Computed values

Q: What does r²SCAN0 give for rhombohedral Sr6MgPt7F42 (space group R-3, rhombohedral)?
A: The net moment is 0.0 μB/atom.

Task: estimate the HSE06+D3 result for trigonal HfMo3Se8 (space group P3m1, trigonal).
Answer: net moment 0.0 μB/atom

Task: estimate the r2SCAN meta-GGA result for rhombohedral Na2NbSbO6 (space group R3, rhombohedral).
Answer: net moment 0.0 μB/atom

Q: What does r²SCAN+rVV10 give for Ni4Sn3Sb (space group Pmm2)?
A: The net moment is 0.0 μB/atom.